DFT results

r²SCAN run on diamond cubic Si [Fd-3m], Se on Si's site next to interstitial F, charge +1 (remark: such values missed their lab check; one k-point can split like atoms by about 0.3 eV; the frozen core may make Si's shifts 10 to 20% too large) finished: initial-state ΔEB(Si 2p) w.r.t. perfect crystal (avg. of 3 atoms at r = 4.0 Å from defect center, higher-valued of 2 site types at this r) = 0.26 eV, Si 2p binding-energy shift from the defect-free crystal in the initial-state approximation (average of 3 atoms 4.5 Å from the defect center) = 0.27 eV